the In-P bond-breaking step in wet etching of InP (modeled by the In(OH)<sub>2</sub>(H<sub>2</sub>O)-PH<sub>2</sub> cluster) by liquid water (3 extra explicit H2O, pure water, hydrolysis reaction) was studied in B3LYP-D4/C-PCM (remark: this method missed its lab check; the metal has fewer neighbors than in many solids, so may react far more easily than its film; the metal may hold too few waters; ωB97M-V's barriers on metals are below measured ones), where its free-energy increase ΔG at 25 °C between the two states identified by ωB97M-V as setting the barrier equals 80.3 kJ mol⁻¹.
Within BEEF-vdW on rescaled rev-vdW-DF2 geometries, Zn_Ni in NiAl(100) (Al-terminated, site depth 1.4 Å) (remark: the same calculation in rev-vdW-DF2 missed its lab check on pure metals) is found to have an impurity segregation energy, E(this site) − E(same site type 4.3 Å deep) of -0.05 eV.
Within ωB97X-D3(BJ), the transition state for the gas-phase protolysis reaction InCl<sub>3</sub> + PH<sub>3</sub> → In(PH<sub>2</sub>)Cl<sub>2</sub> + HCl (on the S = 0 spin surface) is found to have an absolute value of the imaginary frequency of 926 1/cm and a Hirshfeld charge of the first reactant fragment of -0.16 e.
the reaction Hf(CH3O)(CH3)* → Hf(CH3)* + CH3O* on Si-terminated HfSi(210) (axes b < c < a) was studied in r²SCAN+rVV10//rev-vdW-DF2 (remark: this method puts whole depositions too far uphill), where its ΔE<sub>r</sub> (each adsorbed species calculated separately) equals 1.18 eV.
Within HSE06 on r²SCAN geometries, an O atom (of a hydroxyl; neighbours Zn at 2.17 Å (which has 5 O), In at 2.19 Å (5 O), In at 2.34 Å (6 O); H at 0.969 Å; 0.97 Å from the defect) at interstitial H (charge +1; as a hydroxyl; nearest metals Zn at 2.5 Å, In at 2.6 Å, In at 2.6 Å, In at 3.0 Å and Zn at 3.2 Å) in amorphous In-Zn oxide (In:Zn = 5:1) (remark: such values missed their lab check; a learned potential made the glass) is found to have an electric quadrupole coupling constant C_Q of the O-17 nucleus of -6.19 MHz and an EFG tensor asymmetry of 0.32.
solid Os(C20H28) (C20H28 has SMILES CC(C)(C)C([c-]1cccc1)C([c-]1cccc1)C(C)(C)C) (molecular crystal, space group Pbca, 8 formula units per primitive cell, hypothetical packing copied from the Ru analogue) was studied in rev-vdW-DF2 (remark: this method missed its lab check on differences between like compounds; this functional's sublimation energies depend on the pseudopotentials), where its static sublimation energy without vibrational contributions equals 131.6 kJ mol⁻¹, its subl. enthalpy (298 K, ΔE<sub>static</sub> − 2RT approximation) equals 126.7 kJ mol⁻¹, its energy required to separate the crystal into isolated molecules frozen at their crystal geometry equals 133.7 kJ mol⁻¹ and its ΔE<sub>relax</sub> (isolated molecule, crystal geometry → optimized geometry) equals -2.0 kJ mol⁻¹.
The etch step (*CH2)Si(CH3)3 + HF(g) → *CH3 + SiF(CH3)3(g) (HF breaking the last Si-C back bond) on α-cristobalite SiO<sub>2</sub>(101) at a single-silanol coverage of 4.9 groups/nm² (1.63 nm² slab model) was studied in HSE06-D3(BJ)//r²SCAN+rVV10, where its computed pre-reaction bandgap of the thin slab with surface states equals 6.50 eV, its HOMO level of the slab before the etch step (E<sub>vac</sub> = 0) equals -7.78 eV, its lowest unoccupied orbital energy of the initial slab on the absolute vacuum scale equals -1.28 eV, its computed E<sub>g</sub> of the thin slab at the TS, surface states included equals 6.83 eV, its computed gap between the highest occupied and lowest unoccupied levels of the thin slab, surface states included, after the step and loss of any gaseous product equals 7.46 eV and its vacuum-referenced energy of the slab's highest occupied state after reaction and desorption of any volatile product equals -8.80 eV.
Within a mean-field microkinetic model on optB88-vdW//rev-vdW-DF2 (worse than guessing on published processes), thermal atomic layer deposition of Rh on Rh(100) from Rh(acac)(CO)<sub>2</sub> and SiH<sub>4</sub>, with the metal precursor dosed first (doses: 10 Pa for 2 s then 100 Pa for 10 s, with 5 s purges, acac: acetylacetonate) (remark: this model missed its lab check; the model has no sink for the precursor's carbon, so any that stays limits growth; saturation is unsure, as dense layers rebuild the surface; no growth of Rh, with solid Si favoured; that may be false, as this functional puts deposition too far uphill) is found to have a net growth per cycle of rhodium at a deposition temperature of 100 °C of 0.00 atoms/nm², a net growth per cycle of rhodium at a deposition temperature of 200 °C of 0.00 atoms/nm², a net growth per cycle of rhodium at a deposition temperature of 300 °C of 0.00 atoms/nm² and a net growth per cycle of rhodium at a deposition temperature of 400 °C of 0.00 atoms/nm².
Within r²SCAN, an O atom (bonded to 1 In, 1 Ga and 2 Zn; 3.26 Å from the defect) at interstitial H (charge +1; as a hydroxyl; nearest metals Zn at 2.4 Å, Zn at 2.6 Å, Zn at 2.8 Å, Ga at 2.9 Å and In at 3.0 Å) in amorphous In-Ga-Zn oxide (In:Ga:Zn = 1:1:2) (remark: not checked against measurements; a learned potential made the glass; includes a lasting rearrangement of the glass; without the cell's charged background, about 0.2 eV higher per unit of positive charge; with the core hole its sign may differ) is found to have an initial-state ΔBE(O 1s) vs. the O mean in the defect-free film of 0.11 eV and an initial-state ΔBE(O 1s) vs. the same atom without the defect of 0.03 eV.
Within PBEsol on r²SCAN geometries, one impact of a neutral 25 eV Cl atom on rearranged a-Si<sub>3</sub>N<sub>4</sub> + F + NH system (impinging normally, impact parameters 1.77 Å (H, 0.7 Å above the top) and 1.30 Å (N, at the top), slab 0 K) (remark: not checked against measurements; a longer run might end differently; one trajectory, not a mean; a learned potential made the glass) is found to have a net reaction energy of the Cl impact, relaxed slab with Cl and all ejecta at rest, against the untouched slab and free projectile of -1.00 eV.
Within PBEsol on HSE06 geometries, a cobalt-for-tin substitution (Co<sub>Sn</sub>) in rutile tin dioxide (#136) (charge +1, spin 1, about C2v symmetry, nucleus: O with 1 Co at 1.81 Å and 2 Sn at 2.13 Å, 1.81 Å from the atom with the most spin) (remark: the ground state is unsure; another electronic state than HSE06's; not a gapped ground state in this method) is found to have a ¹⁷O A<sub>iso</sub> of -3.55 MHz, a ¹⁷O anisotropic hfi parameter (A∥ − a)/2 of -10.5 MHz, a quadrupolar coupling constant χ of oxygen-17 of -5.49 MHz and a spin-up minus spin-down electron count in the atom's Voronoi cell of 0.142 electrons.
Within r²SCAN, Os on C's site in TiC (Fm-3m) (rich limits set by the pure elements or spontaneous vacancies, ignoring other compounds) (remark: not checked against measurements) is found to have a solution energy of Os under Ti-rich conditions, relative to bulk Os of 6.32 eV and a solution energy of Os under C-rich conditions, relative to bulk Os of 7.12 eV.
rutile GeO<sub>2</sub> (P42/mnm) doped with Cl on 3.12% of the O sites (2.2×10²¹ cm⁻³) (neutral dopants on a regular lattice, r2SCAN cell of the dopant-free crystal, SOC off) was studied in HSE06 on r²SCAN geometries (remark: not checked against measurements), where its impurity scattering potential for electrons (rms matrix element times cell volume) at q = 0.90 Å⁻¹ and 1.89 eV from the conduction band edge equals 59 eV Å³.
a wurtzite GaN (0001) slab model (space group P63mc, 7 cation layers, no substrate) (2×2 cell, 3 pairs of OH⁻ (+ face) and H⁺ (− face), 1 Ga → Sc per 35 Å² cell, dopants in the outermost cation plane at the − face) was studied in r²SCAN+rVV10 (remark: not checked against measurements), where its average bond-vector distortion on doping, cation layer 7 counted from the P⁺ face equals 0.09 angstrom.
Within r²SCAN+rVV10, a neutral S atom on As's site in clean GaAs (111)A substrate with the (2×2) surface structure (lateral cell area of 1.66 nm²) (remark: this method missed its lab check; includes a rearrangement of the surface; may include the trapping of the dopant's carrier) is found to have a ΔE<sub>seg</sub> from atomic layer 6 to a fourfold site of atomic layer 2 (top layer = 1), negative if favourable of -0.11 eV.
Within harmonic transition-state theory on RPBE//rev-vdW-DF2, the SiH<sub>3</sub>CH<sub>3</sub>* → SiH<sub>2</sub>CH<sub>3</sub>* + H* elementary reaction on Si-terminated CoSi<sub>2</sub> ((111) facet) with 4.0 cyclopentadienyl groups per nm² preadsorbed (lateral cell area: 1.49 nm²) (remark: the layer has a lower arrangement that the search missed; the barrier may be too high, as the path starts above the reactants' lowest state; the saddle is mainly another motion than the bond's breaking; the reactant is unbound in this method, so this means little) is found to have a log10 of the forward rate coefficient in s⁻¹ at 200 °C of -8.5, a log10 of the forward rate coefficient in s⁻¹ at 300 °C of -5.1 and a log10 of the forward rate coefficient in s⁻¹ at 400 °C of -2.7.
Within RPBE//rev-vdW-DF2, SiH<sub>3</sub>Cl* → SiH<sub>2</sub>Cl* + H* on Si-terminated C54-TiSi<sub>2</sub>(111) with 5.9 I/nm² preadsorbed (lateral cell area: 1.36 nm²) (remark: the layer has a lower arrangement that the search missed; the saddle has no imaginary mode on a rigid slab; the surface itself rearranges; the layer rearranges into a higher form than its reference, and a lower one may exist; any barrier to entering the layer is left out) is found to have a transition-state energy relative to the gas-phase reactant of 1.30 eV.
Within r²SCAN-D4//ωB97X-D3(BJ), the product complex of the gas-phase protolysis Ni(CH2CHCH2)Cp + CH3CH(CH3)OH → Ni(CH3CH(CH3)O)Cp + CH3CHCH2 (spin singlet) (remark: not checked against measurements) is found to have a H(298 K) − ΣH(free reactants, 298 K) of -11.1 kJ mol⁻¹.
A magnesium-for-silicon substitution (Mg<sub>Si</sub>) in 4H-silicon carbide (4H phase, 0 charge state, C_3v configuration) was studied in r²SCAN, where its average distance between the defect Mg and its 4 neighbouring C atoms in a supercell of 96 lattice sites sampled at a single k-point equals 2.101 angstrom and its net integrated spin magnetization equals 2 μ_B.
the clean GaN(10-10) surface with an adsorbed Fe_6 cluster (lowest-lying isomer found, unreacted with the support) was studied in r²SCAN+rVV10 (remark: this method missed its lab check; the intact adatom is only metastable; a larger cell may hold a lower, longer shape; the flat form isn't level), where its E<sub>b</sub> = [n E<sub>adatom</sub>/slab − E<sub>cluster</sub>/slab − (n − 1) E<sub>slab</sub>]/n equals 0.70 eV and its energy required to detach a single atom from the cluster onto the bare surface as an isolated adatom equals 0.67 eV.
Ga on Mo's site in MoSi2 (I4/mmm) was studied in r²SCAN, where its Ga Bader charge equals 0.34 e, its Ga magnetic moment equals 0 μ_B, its relaxation volume ΔV<sub>rel</sub> equals 4.5 Å3, its closest Ga-Si contact equals 2.68 angstrom and its closest Ga-Mo contact equals 3.19 angstrom.
Within r²SCAN ΔSCF on r²SCAN+rVV10 geometries, a C atom (in C9H9O3Ru; bonded to 2 H and C, and to Pt of the surface) of the adsorbed product of the step Ru(dmbd)(CO)3 → C9H9O3Ru* + H* (Ru(dmbd)(CO)3 dissociates at a C-H bond of one of the diene's methyls; dmbd = 2,3-dimethylbutadiene) on Pt(111), with a quarter layer of O in fcc hollows (2×2) (coverage 0.94 per nm²) (remark: not checked against measurements; the program warned about the relaxation's electronic state; the product may have lower forms) is found to have a core-level C 1s binding-energy shift (relative to C bonded to 2 H, C and Ru in gaseous Ru(dmbd)(CO)3, after adding the adsorbate-free surface's work function) of -0.73 eV, an initial-state part of the C 1s shift (relative to C bonded to 2 H, C and Ru in gaseous Ru(dmbd)(CO)3, after adding the adsorbate-free surface's work function) of 1.45 eV and a final-state (screening) part of the C 1s shift (relative to C bonded to 2 H, C and Ru in gaseous Ru(dmbd)(CO)3, after adding the adsorbate-free surface's work function) of -2.18 eV.
Within r²SCAN on HSE06 geometries, the niobium–silicon complex (Nb<sub>Hf</sub>–Si<sub>Hf</sub>) in m-hafnia (charge 0, spin 1/2, about C1 symmetry, nucleus: Nb with 7 O at 2.01 to 2.27 Å, part of the defect and with the most spin) (remark: transition-metal guests' couplings missed their lab check; much of the isotropic part may be the PAW potential's error; the PAW potential put a test molecule's isotropic part far off; the orbital term is left out, and may be large; in a test radical the isotropic part was over 25% off the all-electron value) is found to have an isotropic part of the ⁹³Nb hyperfine tensor of -268 MHz.
the reaction CH3CH2OH* → CH3CHOH* + H* on Mo(110) precovered with 2.3 (EtCp) per nm² (1.75 nm² cell) was studied in rev-vdW-DF2 (remark: this method missed its lab check on clean surfaces' barriers), where its energy barrier for the surface reaction from the adsorbed initial state equals 0.87 eV, its reverse barrier height, E<sub>b</sub>,rev, from products at infinite separation on the surface equals 1.45 eV and its transition-state energy relative to the gas-phase reactant equals 0.40 eV.
The zirconium–hydrogen complex (Zr<sub>Al</sub>–H<sub>i</sub>) in corundum (aluminum oxide) (charge -2, spin 1, about C3 symmetry, nucleus: Al with 6 O at 1.83 to 2.02 Å, 3.44 Å from the atom with the most spin, mean of 3 alike) was studied in PBEsol on HSE06 geometries (remark: not a gapped ground state in this method), where its quadrupole coupling constant C<sub>Q</sub>(²⁷Al) equals -7.35 MHz and its spin-up minus spin-down electron count in the atom's Voronoi cell equals 0.005 electrons.
Within r²SCAN on r²SCAN+rVV10 geometries, the reaction Zr-O + H2 → Zr-H + H-O of one molecule with one Zr-O bond in amorphous Zr<sub>2</sub>Al<sub>2</sub>O<sub>7</sub> network (single reaction site picked for a low TS: breaking bond 2.23 Å, first shell of attacked Zr 7 O, first shell of leaving O 3 Zr, angles to the bond at leaving atom 87° and 146°) (remark: barely checked against measurements; a learned potential made the glass; other bonds change too; probably about 0.2 eV too low, to judge by coupled cluster on molecules; the search is unsure in glasses with a metal) is found to have an energy of the transition state with respect to the separated reactants (free molecule and glass) of 1.15 eV and an E<sub>act</sub> with respect to the molecule's most favorable state next to the bond of 0.40 eV.
Within rev-vdW-DF2, SiHCl2 adsorbed on Si-terminated NiSi2(111) precovered with 1.7 PF3 per nm² (1.15 nm² cell) (remark: an adsorbed state may be short-lived) is found to have a q<sub>ads</sub> (Bader) of -0.20 e, an adsorbate-induced work function change of 0.29 eV and a top harmonic vibrational frequency of the adsorbed species of 2133 1/cm.
Within r²SCAN on r²SCAN+rVV10 geometries, a C atom (bonded to 2 H, C and S) of intact adsorbed HexSH on pristine Cu(111) (at a coverage of 0.67/nm²) is found to have a ground-state Bader charge of C of -0.09 e, a Bader atomic charge q(C) in the core-hole final state, hole charge counted of -1.07 e and a Bader electrons gained by the adsorbate upon core-hole creation (overestimates the charge transfer) of 0.58.
the aqueous cleavage of the Ge-O bond of Ge(OGeH3)2(OH)-OGeH3 (a cluster model of GeO2) by acid hydrolysis with H3O⁺ (3 further explicit waters, etchant at 1 mol/L, associative path) was studied in ωB97M-V/SMD//B3LYP-D4 (remark: this method missed its lab check; the change with temperature is unreliable; probably too high, as the hydronium must stay beside the bond), where its Gibbs free energy barrier at 80 °C (largest rise from the reactants or any preceding minimum) equals 57.4 kJ mol⁻¹, its lg(k/s⁻¹) per bond from Eyring theory at 80 °C and c(etchant) = 1 mol/L equals 4.4, its Gibbs free energy barrier at 160 °C (largest rise from the reactants or any preceding minimum) equals 75.1 kJ mol⁻¹ and its lg(k/s⁻¹) per bond from Eyring theory at 160 °C and c(etchant) = 1 mol/L equals 3.9.
The band of the rock of NH2 bonded to Al (mixed with the Al-N stretch of NH2 bonded to Al; the lower in wavenumber of 2 such; 2 modes per cell) at the reacting site before the step N-H* + N-Hf(NH2)3* → (N)2Hf(NH2)2* + NH3 (earlier: HfCl4 binds at N-H and loses Cl as HCl, then NH3 replaces the grafted group's Cl with NH2, releasing HCl (three times)) on AlN(10-10), with one NH2 on each top Al and one H on each top N (0.9 nm² cell) was studied in GGA-PBEsol (remark: not checked against measurements; another conformer than in r2SCAN+rVV10), where its surface-normal component of the infrared intensity per cell equals 17 km/mol.
the EBCHDRu–purge–O<sub>2</sub>–purge sequence for thermal ALD of Ru on a Ru(10-15) substrate (doses: 10 Pa for 2 s then 100 Pa for 10 s, with 5 s purges, PhEt: ethylbenzene, chd: 1,3-cyclohexadiene) was studied in a mean-field microkinetic model on RPBE//rev-vdW-DF2 (worse than guessing on published processes) (remark: this model missed its lab check; every site acts as a step edge in the model; the precursor already loosens a ligand as it lands; the model has no sink for the precursor's carbon, so any that stays limits growth; saturation is unsure, as dense layers rebuild the surface; etching; that may be false, as this functional puts deposition too far uphill; the outcome rests on a by-product's vapour pressure, which is very unsure; etching may be this functional's error), where its net growth per cycle of ruthenium at a deposition temperature of 400 °C equals -21000 atoms/nm².
Within r²SCAN on HSE06 geometries, an antimony-for-hafnium substitution (Sb<sub>Hf</sub>) in hafnon (hafnium silicate) (charge -2, spin 1/2, about D2d symmetry, nucleus: O with 1 Si at 1.61 Å and 1 Hf at 2.03 Å, 2.64 Å from the atom with the most spin, mean of 4 alike) (remark: this charge is never the stable one) is found to have a quadrupolar coupling constant χ of oxygen-17 of -3.73 MHz and a spin-up minus spin-down electron count in the atom's Voronoi cell of 0.079 electrons.